trigonal ZnMg3Sr2P4(01-13) slab (P3m1); r²SCAN; E_surf: 0.7 J/m2
monoclinic TiTbLa2O6 (P21/c); r2SCAN+U (remark: 4f levels left out); theoretical E_gap: 1.8 eV